| crystal | space group | case | method | result |
|---|---|---|---|---|
| monoclinic Sc6SiSe5 | C2/m | (010) facet, 11.5 Å thick layer | DFT (LDA) | density of states within about 0.2 eV of the Fermi level 0.627 states/eV per atom |
| monoclinic PdV2Te6 | C2/m | nanosheet, 1-layer slab | r2SCAN+D3(BJ) | density of states within about 0.2 eV of the Fermi level 0.489 states/eV per atom; spin polarisation near the Fermi level 59.12 %; largest spin moment on one atom 1.697 μB |